First-principles data

Q: What does r²SCAN+rVV10 give for monoclinic FrBiMgTe3 (P21/m)?
A: The electrons per atom (filled shells, Bi 6s) is 2.0, the band centre from the valence band top (filled shells, Bi 6s) is -10.20 eV, the electrons per atom (filled shells, Bi 6p) is 2.5, the electrons per atom (filled shells, Te 5s) is 1.9, the band centre from the valence band top (filled shells, Te 5s) is -10.03 eV and the electrons per atom (filled shells, Te 5p) is 4.9.

Q: What does r²SCAN+U give for lepidocrocite (FeO2H) (Cmcm)?
A: The net moment is 0.00 μB/atom.

Q: What does r²SCAN+U give for CaFeV(P2O7)2 (P1)?
A: The nearest neighbours (P–O) is 1.49 Å, the nearest neighbours (Fe–O) is 1.93 Å, the nearest neighbours (V–O) is 1.96 Å and the nearest neighbours (Ca–O) is 2.23 Å.

Task: estimate the DFT (r2SCAN) result for tetragonal PdCuAgAu (P4mm).
Answer: colour CIELAB (L*) 84, colour CIELAB (a*) 1, colour CIELAB (b*) 7 and colour CIELAB (C*) 7